Computed values

We ran r²SCAN+rVV10 on HgIn2SnS6 (I41/amd) and found that its bulk modulus is 58 GPa.
We ran r2SCAN on angelellite (Fe<sub>4</sub>O<sub>3</sub>(AsO<sub>4</sub>)<sub>2</sub>) (P-1, triclinic) and found that its bulk modulus is 130 GPa.
When Ga<sub>2</sub>Mo<sub>3</sub>O<sub>12</sub> (gallium(III) molybdate) (R-3, rhombohedral) is calculated with r2SCAN, the bulk modulus is 24 GPa.
When Zr<sub>4</sub>W<sub>3</sub>Mo<sub>3</sub>Re<sub>2</sub> (P-6m2, hexagonal) is calculated with r2SCAN, the bulk modulus is 222 GPa.